crystal, system, functional, remark, result
gas-phase reaction HF → F + H, -, RPBE//PBE0-D3(BJ), not checked against measurements, reaction enthalpy Δ_rH at T = 298 K 553.2 kJ/mol
gas-phase reaction SiH(CH3)3 + HI → SiHI(CH3)2 + CH4, -, ωB97M-V//ωB97X-D3(BJ), -, "enthalpy change of the reaction at 298 K -91.0 kJ/mol; reaction Gibbs free energy (T = 100 °C, p = 1 bar) -92.2 kJ/mol; reaction Gibbs free energy (T = 200 °C, p = 1 bar) -92.3 kJ/mol; reaction Gibbs free energy (T = 300 °C, p = 1 bar) -92.2 kJ/mol; reaction Gibbs free energy (T = 400 °C, p = 1 bar) -91.9 kJ/mol"
gas-phase reaction As(OtBu)3 → As(OH)(OtBu)2 + Me2C=CH2, -, ωB97M-V//PBE0-D3(BJ), not checked against measurements, reaction enthalpy ΔH_r at T = 298 K 58.0 kJ/mol; reaction free energy at 298 K and 1 bar -1 kJ/mol; reaction free energy at 500 K and 1 bar -43 kJ/mol; reaction free energy at 700 K and 1 bar -85 kJ/mol
gas-phase protolysis Co(tmeda)Cl2 + N2H4 → Co(NH2NH)(tmeda)Cl + HCl, tmeda: tetramethylethylenediamine, PBE0-D3(BJ)//ωB97X-D3(BJ), the same calculation in ωB97M-V missed its lab check on transition metals' reaction enthalpies, enthalpy change of the reaction at 298 K 125.2 kJ/mol
gas-phase silylation reaction NbBr5 + SiH4 → Nb(SiH3)Br4 + HBr, -, ωB97M-V//ωB97X-D3(BJ), not checked against measurements, "enthalpy change of the reaction at 298 K 78.1 kJ/mol; reaction Gibbs free energy (T = 100 °C, p = 1 bar) 73.1 kJ/mol; reaction Gibbs free energy (T = 200 °C, p = 1 bar) 71.7 kJ/mol; reaction Gibbs free energy (T = 300 °C, p = 1 bar) 70.2 kJ/mol; reaction Gibbs free energy (T = 400 °C, p = 1 bar) 68.6 kJ/mol"
the gas-phase ligand exchange SnCl4 + AlH3 → SnHCl3 + AlH2Cl, -, CCSD(T)//ωB97X-D3(BJ), not checked against measurements, enthalpy change of the reaction at 298 K -92.9 kJ/mol
gas-phase reaction Si(OCH3)3(CH2CH2CH3) + cyclo[CH2SiH2CH2SiH2] → Si(OCH3)2(CH2CH2CH3)(CH2SiH2CH2SiH2OCH3), second reactant: a molecular model of a carbosilane ring of two Si; surface modeled: a low-k organosilicate, PW6B95-D3(BJ)//ωB97X-D3(BJ), not checked against measurements, enthalpy change of the reaction at 298 K -78.1 kJ/mol
ligand-exchange pathway from Al(CH3)3 + BH3 to AlH(CH3)2 + BH2CH3 in the gas phase, -, r2SCAN-D4//ωB97X-D3(BJ), not checked against measurements, enthalpy change of the reaction at 298 K -13.8 kJ/mol
gas-phase reaction VMe4 + H2O → VMe3(OH) + CH4, -, PBE0-D3(BJ), not checked against measurements, reaction enthalpy ΔH_r at T = 298 K -153.3 kJ/mol; entropy change of the reaction at 298 K and 1 bar 1 J/(mol K)
gas-phase addition reaction of MoO2Br2 with CH3OH giving MoO(CH3O)(OH)Br2, -, PBE0-D3(BJ)//ωB97X-D3(BJ), not checked against measurements, enthalpy change of the reaction at 298 K -32.8 kJ/mol
gas-phase reaction Si(OiPr)4 + HF → SiF(OiPr)3 + iPrOH, -, r2SCAN-D4//PBE0-D3(BJ), not checked against measurements, reaction enthalpy ΔH_r at T = 298 K -34.9 kJ/mol
the gas-phase reaction SiH3CH3 → CH4 + SiH2, -, ωB97M(2)//PBE0-D3(BJ), not checked against measurements, reaction enthalpy Δ_rH at T = 298 K 222.6 kJ/mol